Calculated properties

Task: estimate the r²SCAN result for a neutral Si vacancy (site 5 of 6) in SnGe3Si6 (Cm) (30-atom cell, from the pure elements) (remark: doubtful).
Answer: defect formation energy 2.4 eV

Q: What does PET-OMAD-S (machine-learned potential) give for a neutral Zr vacancy in ZrTiSb2 (P21) (32-atom cell, from the pure elements)?
A: The defect formation energy is 2.4 eV.

Task: estimate the r²SCAN result for a neutral C vacancy defect (VC) in Sc4InGeC2 (P-6m2) (vs. pure elements, 32 atoms/cell).
Answer: defect formation energy 1.7 eV

Q: What does r²SCAN give for a neutral Zn vacancy defect (VZn) (next to 7 Pt, 1 Rh and 4 Zn) in RhPt5Zn6 (P2/m) (vs. pure elements, 24 atoms/cell)?
A: The defect formation energy is 2.1 eV.

Task: estimate the r²SCAN result for a neutral In interstitial in InGaBP3 (Imm2) (30-atom cell, from the pure elements) (remark: doubtful: the cell, or its vacuum, may be too small for this result).
Answer: defect formation energy 1.6 eV

Task: estimate the vdW-DF3-opt1 result for a neutral Sb vacancy defect (VSb) (site 1 of 3) in Ga7P2As2Sb3 (Cm) (vs. pure elements, 42 atoms/cell) (remark: doubtful: it includes the strain energy of another functional's geometry).
Answer: defect formation energy 1.6 eV

Task: estimate the MACE-MPA-0 (machine-learned potential) result for a neutral native N interstitial (N_i) in HfGe2Si3N8 (R-3m) (vs. pure elements, 28 atoms/cell).
Answer: defect formation energy 2.1 eV

Task: estimate the SOGGA11 result for a neutral S-on-Sn antisite (site 1 of 2) in PbSnSSe (Cm) (36-atom cell, from the pure elements) (remark: doubtful: it includes the strain energy of another functional's geometry).
Answer: defect formation energy 1.9 eV